Calculated properties

GaP (gallium monophosphide), As interstitial | r²SCAN with HSE06 band edges (remark: a lower state may be missing; a charge may not be stable; a further charge may be stable) | highest stable charge state 3 e | lowest stable charge state -3 e
tetragonal zirconium(IV) oxide, Cl-for-O substitution | HSE06 (remark: this method missed its lab check) | highest stable charge state 1 e | lowest stable charge state -1 e